Computed values

amorphous HfO2 with 6.7 OH per nm², MoO2Cl2 adsorbed on a full inhibitor layer of bis(dimethylamino)dimethylsilane (bound by SiMe2(NMe2)2 + H* → SiC4H12N* + C2H7N; 1.7 per nm²), less one molecule per cell,, 1.19 nm² cell; r2SCAN+rVV10 (remark: not checked against measurements; includes a rearrangement of the surface; one patch of a glass that a learned potential made); E_ads of the molecule (negative = bound): -1.54 eV
clean TiN(100) surface, Mo(CO)6 adsorbed on a full inhibitor layer of CF3COOH (bound by CF3COOH → C2O2F3* + ½ H2; 5.6 per nm²), slab cell with a surface area of 1.78 nm²; r2SCAN+rVV10 (remark: not checked against measurements); E_ads of the molecule (negative = bound): -0.35 eV